First-principles data

Formula  Space group  Method  G-modulus [GPa]  Modulus of elasticity in tension [GPa]
Ga4Pd6Y  #187  r²SCAN  42  115
kingstonite (Rh3S4)  -  r²SCAN  80  206